First-principles data

With LAK on r2SCAN geometries, we obtain for an O atom (bonded to 3 In and 1 Ga; 3.03 Å from the defect) at interstitial H (charge -1; as a hydroxyl; nearest metals Zn at 2.3 Å, In at 2.5 Å, In at 2.6 Å, In at 3.0 Å and Ga at 3.5 Å) in amorphous InGaZnO4 of low density (5.53 g/cm³) (remark: such values missed their lab check; a learned potential made the glass; metals trap two of the electrons, and in HSE06 such forms are almost never as stable as charge +1; includes a lasting rearrangement of the glass) a quadrupole coupling C_Q of ¹⁷O of -2.83 MHz.